Simulation summary

Q: What does LDA on r2SCAN+rVV10 geometries give for a substrate-free HfO2 film with a thickness of 3 cation layers, cut parallel to the (010) plane of the polar Pca21 crystal (polar axis c, bare) (remark: not checked against measurements; it may have no barrier to the lower form; only metastable)?
A: The γ_surf (mean of both faces) is 2.5 J m-2, the relative energy with the bulk monoclinic (P21/c) phase set to zero is 1432.6 meV per cation and the abs. face-to-face vacuum-level offset is 0.25 eV.